Computed values

Q: What does DFT-r2SCAN give for the (110) surface of Hf2Pd3Ag (space group P4mm) (9.7 Å film)?
A: The work function is 4.30 eV.

Task: estimate the r²SCAN-L result for a substitutional Zr impurity at the U site (ZrU) in Heusler UNi2In (1 in 8).
Answer: density of states within about 0.4 eV of the Fermi level 1.455 states/eV per atom

Task: estimate the rev-vdW-DF2 result for YBiSe (100) (space group No. 129) (10.6 Å film).
Answer: work function 4.75 eV

Task: estimate the DFT-r2SCAN result for a substitutional Nb impurity at the Ti site (NbTi) in TiCoAl (space group No. 107) (1 in 9).
Answer: lattice constant a 2.828 Å, lattice constant c 10.10 Å, mean distance from the doped site to its 13 nearest neighbours 2.770 Å and change in volume per atom 0.501 %

Q: What does DFT-r2SCAN give for a neutral Ba vacancy in BaRhCu2 (space group R3m) (32-atom cell) (remark: doubtful: the average over energy may be far from the value at the Fermi level itself, and can even change the other way)?
A: The density of states within about 0.4 eV of the Fermi level is 0.520 states/eV per atom.

Q: What does DFT-HSE06 give for a neutral Ti-on-Si antisite in TiCoSi (space group P4/nmm) (24-atom cell, from the pure elements) (remark: doubtful: it includes the strain energy of another functional's geometry)?
A: The formation energy is 3.17 eV.

Task: estimate the DFT-PBEsol result for the (001) surface of NaCuZrTe3 (space group Pnma) (5.4 Å film).
Answer: electron affinity 4.25 eV

Q: What does rVV10 give for a freestanding sheet of ordered Hf0.8Zr0.2Se2 (space group No. 12) (2 layers)?
A: The electron affinity is 5.15 eV.

Task: estimate the PBEsol+DMFT result for CaRhBi2 (space group No. 129).
Answer: largest lasting moment of a d shell in the paramagnet 0.139 μB, largest instantaneous moment of a d shell 1.129 μB and mass enhancement of the quasiparticles 1.125

Task: estimate the DFT-PBEsol result for ZrAuGa (space group No. 216).
Answer: volume 20.1 Å³ per atom

Task: estimate the MACE-MPA-0 (machine-learned potential) result for Mg6Cd2Zn4Te3S9 (space group Pm).
Answer: formation energy -0.90 eV per atom

Q: What does SevenNet-l3i5+D3(BJ) (machine-learned potential) give for Mg4NiO5 (space group No. 12)?
A: The bulk modulus is 168 GPa.

Q: What does DFT-PBEsol give for a substitutional In impurity at the Au site (InAu) in Sr3Au2 (space group No. 148) (1 in 12)?
A: The substitution energy is 0.98 eV.

Task: estimate the DFT-HSE06 result for the (110) surface of Y3PdZn2 (space group P4/mmm) (7.5 Å film).
Answer: work function 3.37 eV

Task: estimate the r²SCAN+SOC result for Nb14MoIn (space group No. 123).
Answer: density of states within about 0.4 eV of the Fermi level 1.039 states/eV per atom

Q: What does DFT-PBEsol give for Pt2Ge (space group No. 139)?
A: The density of states within about 0.4 eV of the Fermi level is 0.282 states/eV per atom.

Q: What does HISS give for CdZn3Se2Te2 (11-20) (space group No. 160) (6.3 Å film)?
A: The electron affinity is 3.37 eV.

Q: What does r²SCAN+SOC give for Ta3TiVC5 (space group No. 160)?
A: The density of states within about 0.4 eV of the Fermi level is 0.344 states/eV per atom.

Q: What does SOGGA give for a freestanding sheet of B2S2O9 (space group No. 5) (2 layers)?
A: The electron affinity is 2.14 eV.

Task: estimate the DFT-HSE06 result for Cd2Si2AsP3 (space group No. 5).
Answer: electron effective mass 0.33 electron masses

Q: What does HISS give for BaSrCrO4 (010) (space group No. 11) (11.5 Å film)?
A: The largest spin moment on one atom is 1.636 μB.

Q: What does DFT-r2SCAN give for a freestanding sheet of tin disulfide?
A: The lattice constant a is 3.669 Å and the height between the outermost atoms is 2.925 Å.

Q: What does DFT-r2SCAN give for Sn substituting for In (site 1 of 2) in Au12CuIn3 (space group P4/mmm) (1 in 6)?
A: The density of states within about 0.4 eV of the Fermi level is 0.313 states/eV per atom.

Q: What does r²SCAN+rVV10 give for a substitutional Cr impurity at the Fe site (CrFe) in Ba3Fe2SnO9 (space group No. 123) (1 in 4) (remark: doubtful: it includes the strain energy of another functional's geometry)?
A: The substitution energy is -1.85 eV.